Crystal	Symmetry	System	Theory	Remark	Result
4H-silicon carbide	-	pair made of a substitutional Mg impurity at the Si site and a substitutional Ti impurity at the Si site, both defects at cubic (k) sites of the Si sublattice, net magnetic moment 1 μB when the charge is -1 and 0 μB when it is -2	r²SCAN	-	generalized coordinate change ΔQ, charge states -1/-2 0.66 amu^½ Å; largest atom displacement on changing charge state, -1/-2 0.06 Å
amorphous oxide of In and Zn in the atomic ratio 5:1	-	O atom (bonded to 4 In; 3.86 Å from the defect) at two interstitial H from a split H2 (charge 0; as one H on metal and a hydroxyl; the metals nearest to either H are In at 1.8 Å, Zn at 2.3 Å, In at 2.6 Å, In at 2.8 Å and In at 3.2 Å)	LAK on r2SCAN geometries	such values missed their lab check; a learned potential made the glass	¹⁷O C_Q -1.31 MHz
reaction 2 ZnBr2(s) = Zn2Br4(g)	-	extended framework, space group I41/acd, primitive cell containing 16 formula units	rev-vdW-DF2	this method missed its lab check on differences between like compounds; probably too high, as the crystal has no thermal expansion or disorder	S_gas − S_solid at 298 K and 1 bar 219 J/(mol K)
amorphous Ga2O3	-	reaction Ga-O + H2S → Ga-SH + H-O of one molecule with one Ga-O bond, at one 1.91 Å bond picked for a low transition state, with the attacked Ga bonded to 5 O, and the leaving O to 3 Ga at angles of 120° and 121° to the bond, with the molecule beside it, before it reacts	r2SCAN+rVV10	a learned potential made the glass	Bader charge on the attacked Ga atom 1.95 e; Bader charge q(O) of the leaving atom -1.29 e; QTAIM charge of the molecule's S atom 0.00 e; partial charge (Bader) on the transferred H 0.02 e
HfO2	Pca21	Y on Hf's site next to a vacancy of O, in its lowest form at each charge	r²SCAN	not checked against measurements	lowest principal value of the elastic dipole tensor for q = -1, EF = E_VBM (positive = expansive) 4.2 eV; middle eigenvalue of the elastic dipole tensor, charge state -1, EF at the valence band maximum (positive for lattice expansion) 6.7 eV; maximum principal elastic dipole, charge -1, EF − E_VBM = 0 (positive for expansion) 10.3 eV
amorphous InGaZnO4	-	In atom (neighbours O at 2.07, 2.16, 2.18 and 2.31 Å; nearest metal Ga at 2.85 Å; 5.14 Å from the defect) with the most spin in its sphere at an O vacancy holding one H (charge 0; as H on metal; the missing O was bonded to 1 In, 1 Ga and 2 Zn; nearest metals Zn at 2.0 Å, Zn at 2.0 Å, Ga at 2.5 Å, In at 2.6 Å and Ga at 3.3 Å)	LAK on r2SCAN geometries	not checked against measurements; a learned potential made the glass; the isotropic part lacks core polarization; this form is never the stable one in HSE06	¹¹⁵In isotropic hyperfine coupling constant 3185 MHz; principal ¹¹⁵In hyperfine coupling constant of least magnitude 3096 MHz; A_mid(¹¹⁵In) (hyperfine principal value of intermediate magnitude) 3100 MHz; largest-magnitude eigenvalue of the In-115 hyperfine matrix 3360 MHz
(Mg, La) co-substituted perovskite SrZrO3 (1 Mg on Zr sites and 2 La on Sr sites per 8 formula units)	-	zero-stress geometry in P1, lowest-energy atomic arrangement found, axes chosen so that apc ≤ bpc ≤ cpc	PBEsol on r2SCAN+rVV10 geometries	this method missed its lab check	a-axis high-frequency permittivity ε∞ 4.63; ε∞ along b 4.68; cc component of the high-frequency dielectric tensor ε∞ 4.69
amorphous oxide of In and Ga in the atomic ratio 3:1	-	In atom (neighbours O at 2.10, 2.20, 2.20, 2.20 and 2.39 Å; H at 1.89 Å; nearest metal In at 3.04 Å; 1.89 Å from the defect) at an O vacancy holding one H (charge +1; as H on metal; the missing O was bonded to 3 In and 1 Ga; nearest metals In at 2.1 Å, In at 2.1 Å, Ga at 2.4 Å, In at 2.6 Å and In at 3.6 Å)	r2SCAN ΔSCF	not checked against measurements; a learned potential made the glass; without the cell's charged background, about 0.2 eV higher per unit of positive charge	In 3d core-level shift (CLS) from the mean In binding energy in the pristine film 0.33 eV
SiO2-on-Si3N4 structure	-	Si atom (bonded to 4 N at 1.64 to 1.84 Å; 1.6 Å from the defect's centre; 3.9 Å into the amorphous Si3N4 from the interface) at an N dangling bond (backed by two Si) (charge -1; 4.4 Å into the amorphous Si3N4 from the interface) in a stack	r2SCAN ΔSCF on HSE06 geometries	atoms' shifts narrowly missed their lab check; one small model of the interface; the frozen core made Si's shifts 12% too large in test molecules	Si 2p core-level shift relative to the same atom in the defect-free structure -1.37 eV
amorphous SiO2 with 1.4 free OH per nm²	-	reaction Si(acnac)2* + Hacnac(g) → Si(acnac)3* + H* (on O) (acnac = 4-iminopent-2-en-2-olate) at a top Si atom (originally bonded to 4 O), 1.45 nm² cell	RPBE//r2SCAN+rVV10	not checked against measurements; a state is an ion pair, not a neutral adsorbed molecule; a state may be metastable; another Si also takes a fifth neighbour, which the equation doesn't show; crowded by its periodic images; one patch of a glass that a learned potential made; the site is in a strained three-membered ring; the surface is metastable, as it has a lower form	reaction energy for uptake of the ligand -0.51 eV
amorphous phase of In-Ga-Zn-O with 3:1:1 cation stoichiometry	-	Zn atom (bonded to 4 O; to 5 O without the defect; 2.99 Å from the defect) at an O vacancy holding one H (charge -1; as H on metal; the missing O was bonded to 2 In and 2 Zn; nearest metals Zn at 1.9 Å, In at 2.2 Å, In at 2.3 Å, Zn at 2.3 Å and Zn at 3.0 Å)	r²SCAN	not checked against measurements; a learned potential made the glass; it may ionize in a larger cell; metals trap two of the electrons, and in HSE06 such forms are almost never as stable as charge +1; without the cell's charged background, about 0.2 eV higher per unit of positive charge; with the core hole its sign may differ	Zn 1s BE shift (initial state only) vs. mean Zn BE of the defect-free film 0.59 eV; initial-state zinc 1s core-electron binding energy minus that of the same atom without the defect 0.45 eV
V_O+H complex in a-InAlO with In:Al = 2:1	-	-	DD-PBE0	a learned potential made the glass; not checked against measurements	standard deviation over sites of the lowest single-hop barrier, charge +1, from H on metal to a hydroxyl 0.19 eV